First-principles data

Compound  Symmetry  Functional  Theoretical band gap [eV]
Cd3Cr9TeS15  P1  r²SCAN  0.13